DFT results

We ran DFT-HSE06 on CdLa2Si (Fm-3m) (remark: doubtful: it includes the strain energy of another functional's geometry) and found that its E_f is -0.47 eV atom⁻¹.

We ran DFT (LDA) on TiNb2N3 (P63/mmc) (remark: doubtful: it includes the strain energy of another functional's geometry) and found that its E_f is -1.95 eV atom⁻¹.

We ran SCAN+rVV10 on Mg5PbSe6 (C2/m) and found that its E_f is -1.25 eV atom⁻¹.

When Sr2HfSnO6 (C2/m) is calculated with r²SCAN+rVV10, the E_f is -3.15 eV atom⁻¹.

When Mg4HgSe2Te3 (R3m) is calculated with mBEEF (remark: doubtful: it includes the strain energy of another functional's geometry), the E_f is -0.98 eV atom⁻¹.

When Ni10CoMn (C2/m) is calculated with PET-OMat-S (machine-learned potential), the E_f is -0.04 eV atom⁻¹.

When Ag3ZrSc2 (P4/mmm) is calculated with MACE-MPA-0 (machine-learned potential), the E_f is -0.18 eV atom⁻¹.

We ran DFT (LDA) on Sn2GaTi6 (P-62m) and found that its E_f is -0.39 eV atom⁻¹.

We ran MACE-MPA-0 (machine-learned potential) on SnAu2Sb (R3m) and found that its E_f is -0.08 eV atom⁻¹.

When Cu2PbSrO2Se2 (P3m1) is calculated with r²SCAN+rVV10, the E_f is -1.10 eV atom⁻¹.

We ran DFT-r2SCAN on Al3GaIn2P6 (P-4m2) and found that its E_f is -0.57 eV atom⁻¹.

We ran DFT-PBEsol on Zr3BN (R-3) and found that its E_f is -0.96 eV atom⁻¹.

When VHfTa2N4 (P4mm) is calculated with MACE-MPA-0 (machine-learned potential), the E_f is -1.21 eV atom⁻¹.

We ran DFT (LDA) on CuMgP (P-62m) (remark: doubtful: it includes the strain energy of another functional's geometry) and found that its E_f is -0.47 eV atom⁻¹.

When Ba2CaSi6 (R-3) is calculated with DFT-PBEsol, the E_f is -0.41 eV atom⁻¹.

We ran optB86b-vdW on Mg2PtO4 (Pbam) and found that its E_f is -2.00 eV atom⁻¹.

When IrPTe (P2_13) is calculated with DFT-HSE06, the E_f is -0.70 eV atom⁻¹.

When AlPtRuMg (F-43m) is calculated with OFR2, the E_f is -0.67 eV atom⁻¹.

When ZnCu2I4 (P-42m) is calculated with revTPSS, the E_f is -0.31 eV atom⁻¹.

When Al3CoNb3Ge2 (P-62m) is calculated with DFT (LDA), the E_f is -0.46 eV atom⁻¹.

When SnGe2Pb2 (Imm2) is calculated with DFT-HSE06, the E_f is 0.21 eV atom⁻¹.

When CaGa2Se4 (calcium selenogallate) (P-42m) is calculated with DFT-HSE06, the E_f is -1.04 eV atom⁻¹.

We ran WC on HfZnIn2N4 (Pm) (remark: doubtful: it includes the strain energy of another functional's geometry) and found that its E_f is -0.47 eV atom⁻¹.

We ran RPA@PBEsol on AlCo2Ni (P4/mmm) (remark: doubtful: it includes the strain energy of another functional's geometry) and found that its E_f is -0.22 eV atom⁻¹.